Simulation summary

CuHg2AlTe4 (space group No. 82), temperature: 300 | Boltzmann equation in r²SCAN | BTE-calculated mean phonon thermal conductivity κph at 300 K using the r²SCAN functional: 1.19 W m-1 K-1 | κ_lat along the lowest-conductivity axis (T = 300 K, BTE, r²SCAN): 1.17 W m-1 K-1 | ratio of maximum to minimum directional lattice thermal conductivity at 300 K from the Boltzmann transport equation with the r2SCAN functional: 1.02 | mean fractional phonon linewidth ⟨Γ/ω⟩ at T = 300 K from r²SCAN: 4.2 % | fractional contribution of intermode tunnelling to κph at T = 300 K from the phonon Boltzmann equation in r2SCAN: 5.62 %
LaGeAsO6 (space group No. 149), temperature: 300 | Boltzmann equation in r²SCAN | BTE-calculated mean phonon thermal conductivity κph at 300 K using the r²SCAN functional: 10.10 W m-1 K-1 | lattice thermal conductivity along the least conductive direction at 300 K (r2SCAN): 7.70 W m-1 K-1 | ratio of maximum to minimum directional lattice thermal conductivity at 300 K from the Boltzmann transport equation with the r2SCAN functional: 1.47 | r2SCAN Boltzmann-equation mean phonon linewidth relative to frequency at 300 K: 1.18 % | fractional contribution of intermode tunnelling to κph at T = 300 K from the phonon Boltzmann equation in r2SCAN: 2.85 %
Re2PS4I2 (space group No. 2), temperature: 300 | Boltzmann equation in r²SCAN+rVV10 | BTE-calculated mean phonon thermal conductivity κph at 300 K using the r²SCAN functional: 3.08 W m-1 K-1 | r2SCAN+vdW average phonon linewidth-to-frequency ratio at 300 K: 5.1 % | fractional contribution of intermode tunnelling to κph at T = 300 K from the phonon Boltzmann equation in r2SCAN: 6.00 %
Pd3P4S2 (space group No. 14), temperature: 300 | Boltzmann equation in r²SCAN+rVV10 | BTE-calculated mean phonon thermal conductivity κph at 300 K using the r²SCAN functional: 23.53 W m-1 K-1 | r2SCAN+vdW average phonon linewidth-to-frequency ratio at 300 K: 0.5 % | fractional contribution of intermode tunnelling to κph at T = 300 K from the phonon Boltzmann equation in r2SCAN: 0.48 %
orthorhombic AgInS2, temperature: 300 | Boltzmann equation in r²SCAN+rVV10 | BTE-calculated mean phonon thermal conductivity κph at 300 K using the r²SCAN functional: 0.77 W m-1 K-1 | κ_lat along the lowest-conductivity axis (T = 300 K, BTE, r²SCAN): 0.74 W m-1 K-1 | ratio of maximum to minimum directional lattice thermal conductivity at 300 K from the Boltzmann transport equation with the r2SCAN functional: 1.09 | r2SCAN Boltzmann-equation mean phonon linewidth relative to frequency at 300 K: 3.09 % | fractional contribution of intermode tunnelling to κph at T = 300 K from the phonon Boltzmann equation in r2SCAN: 14.06 %
W5MoTe12 (space group P-62m), temperature: 300 | Boltzmann equation in r²SCAN+rVV10 (remark: relaxed again to a c axis 6% shorter than its try's) | BTE-calculated mean phonon thermal conductivity κph at 300 K using the r²SCAN functional: 16.57 W m-1 K-1 | κ_lat along the lowest-conductivity axis (T = 300 K, BTE, r²SCAN): 2.12 W m-1 K-1 | ratio of maximum to minimum directional lattice thermal conductivity at 300 K from the Boltzmann transport equation with the r2SCAN functional: 11.23 | r2SCAN Boltzmann-equation mean phonon linewidth relative to frequency at 300 K: 0.34 %
Rb3LiAg2Si3Te9 (space group P213), temperature: 300 | Boltzmann equation in r²SCAN+rVV10 | BTE-calculated mean phonon thermal conductivity κph at 300 K using the r²SCAN functional: 0.17 W m-1 K-1 | κ_lat along the lowest-conductivity axis (T = 300 K, BTE, r²SCAN): 0.17 W m-1 K-1 | ratio of maximum to minimum directional lattice thermal conductivity at 300 K from the Boltzmann transport equation with the r2SCAN functional: 1.00 | r2SCAN+vdW average phonon linewidth-to-frequency ratio at 300 K: 7.5 % | relative coherence contribution to the lattice thermal conductivity at 300 K (dispersion-corrected r2SCAN): 79 %
W3Te4Se2 (space group No. 15), temperature: 300 | Boltzmann equation in r²SCAN+rVV10 (remark: relaxed again to a c axis 8% shorter than its try's) | BTE-calculated mean phonon thermal conductivity κph at 300 K using the r²SCAN functional: 18.45 W m-1 K-1 | κ_lat along the lowest-conductivity axis (T = 300 K, BTE, r²SCAN): 2.02 W m-1 K-1 | ratio of maximum to minimum directional lattice thermal conductivity at 300 K from the Boltzmann transport equation with the r2SCAN functional: 13.20 | r2SCAN Boltzmann-equation mean phonon linewidth relative to frequency at 300 K: 0.30 % | fractional contribution of intermode tunnelling to κph at T = 300 K from the phonon Boltzmann equation in r2SCAN: 1.00 %
IrSiSe (space group No. 14), temperature: 300, grain: 20 | Boltzmann equation in r²SCAN+rVV10 | BTE-calculated mean phonon thermal conductivity κph at 300 K using the r²SCAN functional: 27.16 W m-1 K-1 | κ_lat along the lowest-conductivity axis (T = 300 K, BTE, r²SCAN): 23.85 W m-1 K-1 | ratio of maximum to minimum directional lattice thermal conductivity at 300 K from the Boltzmann transport equation with the r2SCAN functional: 1.26 | r2SCAN Boltzmann-equation mean phonon linewidth relative to frequency at 300 K: 0.38 % | fractional contribution of intermode tunnelling to κph at T = 300 K from the phonon Boltzmann equation in r2SCAN: 0.29 % | average lattice thermal conductivity at 300 K for a grain size of 20 nm (r2SCAN+rVV10): 4.58 W m-1 K-1
rutile HfO2 (space group No. 136), temperature: 300 | Boltzmann equation in r²SCAN | BTE-calculated mean phonon thermal conductivity κph at 300 K using the r²SCAN functional: 26.40 W m-1 K-1 | κ_lat along the lowest-conductivity axis (T = 300 K, BTE, r²SCAN): 22.38 W m-1 K-1 | ratio of maximum to minimum directional lattice thermal conductivity at 300 K from the Boltzmann transport equation with the r2SCAN functional: 1.54 | r2SCAN Boltzmann-equation mean phonon linewidth relative to frequency at 300 K: 1.42 % | fractional contribution of intermode tunnelling to κph at T = 300 K from the phonon Boltzmann equation in r2SCAN: 0.80 % [observed: HfO2 (monoclinic, P21/c): thermal conductivity 1.14 W/(m K)]
ZrSn3O8 (space group P2/m), temperature: 300 | Boltzmann equation in r²SCAN | BTE-calculated mean phonon thermal conductivity κph at 300 K using the r²SCAN functional: 30.55 W m-1 K-1 | κ_lat along the lowest-conductivity axis (T = 300 K, BTE, r²SCAN): 24.68 W m-1 K-1 | ratio of maximum to minimum directional lattice thermal conductivity at 300 K from the Boltzmann transport equation with the r2SCAN functional: 1.61 | r2SCAN Boltzmann-equation mean phonon linewidth relative to frequency at 300 K: 1.00 % | fractional contribution of intermode tunnelling to κph at T = 300 K from the phonon Boltzmann equation in r2SCAN: 2.00 %
La3Sc2Ga3O12 (space group Ia-3d), temperature: 300 | Boltzmann equation in r²SCAN | BTE-calculated mean phonon thermal conductivity κph at 300 K using the r²SCAN functional: 6.80 W m-1 K-1 | lattice thermal conductivity along the least conductive direction at 300 K (r2SCAN): 6.80 W m-1 K-1 | ratio of maximum to minimum directional lattice thermal conductivity at 300 K from the Boltzmann transport equation with the r2SCAN functional: 1.00 | r2SCAN Boltzmann-equation mean phonon linewidth relative to frequency at 300 K: 1.49 % | fractional contribution of intermode tunnelling to κph at T = 300 K from the phonon Boltzmann equation in r2SCAN: 11.37 %
CsRbHf6O13 (space group No. 8), temperature: 300 | Boltzmann equation in r²SCAN | BTE-calculated mean phonon thermal conductivity κph at 300 K using the r²SCAN functional: 4.10 W m-1 K-1 | lattice thermal conductivity along the least conductive direction at 300 K (r2SCAN): 2.25 W m-1 K-1 | maximum-to-minimum directional phonon thermal conductivity ratio at 300 K from the r²SCAN functional: 2.7 | mean fractional phonon linewidth ⟨Γ/ω⟩ at T = 300 K from r²SCAN: 1.8 % | fractional contribution of intermode tunnelling to κph at T = 300 K from the phonon Boltzmann equation in r2SCAN: 7.59 %
ZnBe2Se3 (space group No. 44), temperature: 300 | Boltzmann equation in r²SCAN | BTE-calculated mean phonon thermal conductivity κph at 300 K using the r²SCAN functional: 23.89 W m-1 K-1 | lattice thermal conductivity along the least conductive direction at 300 K (r2SCAN): 20.9 W m-1 K-1 | ratio of maximum to minimum directional lattice thermal conductivity at 300 K from the Boltzmann transport equation with the r2SCAN functional: 1.37 | r2SCAN Boltzmann-equation mean phonon linewidth relative to frequency at 300 K: 0.54 % | fractional contribution of intermode tunnelling to κph at T = 300 K from the phonon Boltzmann equation in r2SCAN: 0.52 %
Mg3Cd5Sb8 (space group No. 1), temperature: 300 | Boltzmann equation in r²SCAN+rVV10 | BTE-calculated mean phonon thermal conductivity κph at 300 K using the r²SCAN functional: 1.36 W m-1 K-1 | κ_lat along the lowest-conductivity axis (T = 300 K, BTE, r²SCAN): 1.22 W m-1 K-1 | ratio of maximum to minimum directional lattice thermal conductivity at 300 K from the Boltzmann transport equation with the r2SCAN functional: 1.25 | r2SCAN Boltzmann-equation mean phonon linewidth relative to frequency at 300 K: 3.70 % | fractional contribution of intermode tunnelling to κph at T = 300 K from the phonon Boltzmann equation in r2SCAN: 10.00 %
ZnSb2 (space group No. 92), temperature: 300 | Boltzmann equation in r²SCAN | BTE-calculated mean phonon thermal conductivity κph at 300 K using the r²SCAN functional: 6.44 W m-1 K-1 | κ_lat along the lowest-conductivity axis (T = 300 K, BTE, r²SCAN): 5.20 W m-1 K-1 | ratio of maximum to minimum directional lattice thermal conductivity at 300 K from the Boltzmann transport equation with the r2SCAN functional: 1.36 | r2SCAN Boltzmann-equation mean phonon linewidth relative to frequency at 300 K: 0.78 % | fractional contribution of intermode tunnelling to κph at T = 300 K from the phonon Boltzmann equation in r2SCAN: 1.51 %